DFT results

hydroxylated α-cristobalite SiO2(101) with 4.9 single silanols per nm², reaction O-Cu(dmap)* + H2 → O-CuH* + Hdmap (co-reactant's ligand exchange; following O-H* + Cu(dmap)2 → O-Cu(dmap)* + Hdmap; the grafted Cu is bonded to one O and one OH of the surface; dmap = 1-dimethylamino-2-propoxo), 1.63 nm² cell
functional: transition-state theory on ωB97M-V//r²SCAN+rVV10
remark: r2SCAN+rVV10 missed its lab check on barriers; the products lie above the transition state; the reference surface relaxed to a lower form
log10 of the reaction rate per free site in s⁻¹ from the gas at 1 Torr and 100 °C: -12.8
log10 of the reaction rate per free site in s⁻¹ from the gas at 1 Torr and 200 °C: -9.2
log10 of the reaction rate per free site in s⁻¹ from the gas at 1 Torr and 300 °C: -6.9
log10 of the reaction rate per free site in s⁻¹ from the gas at 1 Torr and 400 °C: -5.2